Simulation summary

G0W0 with spin-orbit coupling gives O7 Te2 W1 in Pmn2_1 a computed band gap of 4.81 eV. r2SCAN+rVV10 predicts that Cu4 K1 P2 in R-3m has a density of 5.19 g/cm³, an energy above competing phases of -10 meV/atom, a cohesive energy of 3.76 eV/atom and a states at Fermi level of 0.23 per eV per atom. DFT (r2SCAN) gives Ge1 N2 Ti3 in R3m a net moment of 0.00 μB per atom. DD-RSH-CAM with spin-orbit coupling predicts that sodium lanthanum oxide (NaLaO2) in R-3m has a computed excess of the least direct gap over the band gap by DD-RSH-CAM of 0.42 eV. DFT (r2SCAN) predicts that Al1 Ga1 Se3 in Cmc2_1 has a mean electron mass of 0.40 electron masses. HISS gives Cl1 I1 O2 Sb2 in P-1 a computed band gap by HISS of 3.26 eV and a computed excess of the least direct gap over the band gap by HISS of 0.00 eV. DFT (r2SCAN) predicts that thallium hexafluorogermanate (Tl2GeF6) in R3 has a volume of 19.5 Å³ per atom. r2SCAN, averaged at 300 K gives barium zincate (BaZnO2) in P3_121 a mean hole mass of 4.02 mₑ. hybrid DFT (HSE06) predicts that Li3AgSe2 in Ibam has a net moment of 0.00 μB per atom. DFT (r2SCAN) predicts that K2 Li2 Se4 Zr1 in C222 has a highest vibration at Γ, without the longitudinal shift of 453 cm⁻¹, a frequency of the strongest Raman line of 220 cm⁻¹, a scattering efficiency of the strongest Raman line above 50 cm⁻¹ of 443.0 10⁻⁹ per cm and steradian, a scattering efficiency of all the Raman lines above 50 cm⁻¹, longitudinal ones aside of 1139.6 10⁻⁹ per cm and steradian and a share of the strongest Raman line in the area of all above 50 cm⁻¹, longitudinal ones aside of 39 %. DFT (r2SCAN) gives Cd3 Sc1 in P6_3/mmc a net moment of 0.00 μB per atom. Boltzmann equation in PET-MAD, on a structure that the potential relaxed and DFT didn't predicts that Au1 S2 Ta1 in P6_3/mmc (temperature: 300) has a mean lattice thermal conductivity at 300 K by the Boltzmann equation in a learned potential of 18.82 W/(m K), a lattice thermal conductivity in its best direction at 300 K by the Boltzmann equation in a learned potential of 25.58 W/(m K), a lattice thermal conductivity in its worst direction at 300 K by the Boltzmann equation in a learned potential of 15.43 W/(m K), a ratio of the best direction's lattice thermal conductivity to the worst's at 300 K by the Boltzmann equation in a learned potential of 1.66, a mean lattice thermal conductivity with one isotope of each element at 300 K by the Boltzmann equation in a learned potential of 18.92 W/(m K) and a mean width of the phonons, as a share of their frequency, at 300 K by the Boltzmann equation in a learned potential of 3.8 %.